Relaxed structures from a DFT study of gaseous W(CO)5(SMe2); name: pentacarbonyl(dimethyl sulfide)tungsten

They can include metastable forms and fragments. An ion may have rearranged or come apart. Learned potentials proposed many of the starting structures.

The neutral form of W(CO)5(SMe2) (7 C, 6 H, 5 O, 1 S and 1 W atoms, singlet), relaxed in ωB97X-D3(BJ):
20
pbc="F F F"
W 1.158 0.307 -0.225
C 1.28 -1.113 -1.705
O 1.375 -1.908 -2.525
C 1.116 1.726 1.26
O 1.115 2.513 2.092
C 3.154 0.271 -0.082
O 4.302 0.247 0.004
C 0.998 -1.172 1.183
O 0.899 -2 1.971
C 1.274 1.798 -1.649
O 1.354 2.623 -2.436
C -1.937 -1.29 -0.771
S -1.361 0.376 -0.427
C -2.045 0.58 1.221
H -1.576 -1.561 -1.772
H -3.036 -1.311 -0.763
H -1.534 -1.999 -0.034
H -3.141 0.514 1.178
H -1.755 1.578 1.575
H -1.642 -0.18 1.905

The cation of W(CO)5(SMe2) (7 C, 6 H, 5 O, 1 S and 1 W atoms, charge +1, doublet), relaxed in ωB97X-D3(BJ):
20
pbc="F F F"
W 1.176 0.319 -0.218
C 1.238 -1.119 -1.705
O 1.272 -1.907 -2.523
C 1.088 1.767 1.26
O 1.036 2.556 2.075
C 3.251 0.264 -0.078
O 4.38 0.221 0.008
C 1.068 -1.16 1.285
O 0.981 -1.949 2.091
C 1.318 1.812 -1.728
O 1.411 2.6 -2.531
C -1.961 -1.269 -0.837
S -1.291 0.318 -0.33
C -2.05 0.528 1.284
H -1.6 -1.474 -1.853
H -3.057 -1.196 -0.853
H -1.642 -2.067 -0.152
H -3.141 0.528 1.16
H -1.733 1.502 1.676
H -1.744 -0.274 1.97

The anion of W(CO)5(SMe2) (7 C, 6 H, 5 O, 1 S and 1 W atoms, charge -1, doublet), relaxed in ωB97X-D3(BJ):
20
pbc="F F F"
W 0.54 -1.17 0.403
C 1.286 -0.159 2.009
O 1.722 0.422 2.922
C -0.765 -2.157 1.63
O -1.491 -2.738 2.329
C 1.885 -2.584 0.535
O 2.689 -3.422 0.611
C -0.354 -2.016 -1.221
O -0.858 -2.5 -2.156
C 1.7 -0.044 -0.83
O 2.364 0.606 -1.538
C -0.421 2.372 0.569
S -1.389 0.91 0.187
C -1.541 1.113 -1.589
H 0.527 2.347 0.012
H -0.982 3.291 0.34
H -0.192 2.336 1.642
H -0.542 1.141 -2.048
H -2.072 0.23 -1.969
H -2.108 2.023 -1.837
